Computed values

Ni2CuZn6 intermetallic in P-3m1 by r2SCAN meta-GGA → mean Bader basin volume V_Bader of Ni 13.0 Å³, mean Bader basin volume V_Bader of Cu 12.2 Å³, mean Bader basin volume V_Bader of Zn 12.4 Å³
Zr2AgAu2 intermetallic in P4/mbm by r2SCAN meta-GGA → bulk modulus B_0 137 GPa
Y2ScIr4Ga3 in P-4m2 by r2SCAN meta-GGA → n(Y 4d) per atom summed over filled states 1.8, yttrium 4d band centre (filled states only, Fermi level at zero) -2.77 eV, n(Sc 3d) per atom summed over filled states 1.8, scandium 3d band centre (filled states only, Fermi level at zero) -2.48 eV, n(Ir 5d) per atom summed over filled states 8.1, iridium 5d band centre (filled states only, Fermi level at zero) -2.58 eV
FeRh9Ir2 intermetallic in P4/mmm by r2SCAN meta-GGA → largest local spin moment inside an integration sphere 3.37 μ_B
Zr2ON2 in C2/m by r2SCAN meta-GGA → energy separation between the two highest valence bands 0.03 eV
Ge4Te3S in P2/c by r²SCAN+rVV10 → n(Ge 4s) per atom summed over filled states 1.9, centre of gravity of the occupied Ge 4s states with respect to the top of the valence band -7.57 eV, n(Ge 4p) per atom summed over filled states 2.1, n(Te 5s) per atom summed over filled states 1.8, centre of gravity of the occupied Te 5s states with respect to the top of the valence band -11.64 eV, n(Te 5p) per atom summed over filled states 4.1
UPH in P-6m2 by r2SCAN meta-GGA → mean Bader effective charge Q_B of U 1.85 e, mean Bader effective charge Q_B of P -1.31 e, mean Bader effective charge Q_B of H -0.54 e
scandium germanide (Sc3Ge7) in Cmmm by r2SCAN meta-GGA → n(Sc 3d) per atom summed over filled states 2.0, scandium 3d band centre (filled states only, Fermi level at zero) -2.32 eV, n(Ge 4s) per atom summed over filled states 1.5, germanium 4s band centre (filled states only, Fermi level at zero) -8.47 eV, n(Ge 4p) per atom summed over filled states 2.7, germanium 4p band centre (filled states only, Fermi level at zero) -3.57 eV
Sc6Ge2PSe3 in C2/m by r2SCAN meta-GGA → ħω_p (intraband, unscreened) 3.22 eV, minimum unscreened plasma energy over polarizations 2.99 eV, lowest plasmon energy ħω_pl 17.68 eV, interband absorption edge 0.49 eV, fraction of incident sunlight absorbed by an opaque specimen 59 %, visible transmittance T_vis at a film thickness of 10 nm 38 %
lanthanum silver carbide (La2AgC2) in C2/c by r2SCAN meta-GGA → average volume per atom 22.2 Å³/atom
Ni2PaTeO8 in Cmmm by r²SCAN+U → worst-axis resistivity scaling figure of merit ρ_0 × λ 96.3 ×10⁻¹⁶ Ω m², current spin polarization 97 %
Ce2Co7B3 in P6/mmm by r2SCAN meta-GGA → n(Ce 5d) per atom summed over filled states 2.6, cerium 5d band centre (filled states only, Fermi level at zero) -3.13 eV, n(Ce 4f) per atom summed over filled states 1.1, cerium 4f band centre (filled states only, Fermi level at zero) -1.04 eV, n(Co 3d) per atom summed over filled states 7.8, cobalt 3d band centre (filled states only, Fermi level at zero) -2.41 eV